Compound, Method, Smallest cross-interface atomic separation [angstrom], Interface dipole barrier [eV]
tetragonal Y2BiO2(101) on rhombohedral aluminum carbide (0001), r²SCAN+rVV10, 1.87, -0.537